Calculated properties

* ordered AuCd<sub>0.5</sub>Zn<sub>0.5</sub> in I4/mmm: SCAN (remark: doubtful: it includes the strain energy of another functional's geometry) energy relative to the P4/mmm structure 51.37 meV/atom
* LaYAl<sub>2</sub> in Fm-3m: DFT (LDA) (remark: doubtful: it includes the strain energy of another functional's geometry) energy relative to the P4/mmm structure 6.88 meV/atom
* ThPb in I4<sub>1</sub>/amd: WC (remark: doubtful: it includes the strain energy of another functional's geometry) energy relative to the P4/mmm structure 52.22 meV/atom
* TaCu<sub>5</sub> in P-62m: RPA@r2SCAN energy relative to the P4/mmm structure 41.19 meV/atom
* V<sub>6</sub>MoFe in Pm-3: RPA@r2SCAN energy relative to the P4/mmm structure 66.60 meV/atom
* AuCu<sub>2</sub>Al in F-43m: RPA@r2SCAN energy relative to the P4/mmm structure 15.96 meV/atom
* VPd2Au in Cmcm: hybrid DFT (HSE06) (remark: not the ground state; doubtful) energy relative to the P4/mmm structure -177.3 meV/atom
* Y<sub>2</sub>ZnIn in Fm-3m: PET-MAD-S 1.6 (machine-learned potential) energy relative to the P4/mmm structure 7.78 meV/atom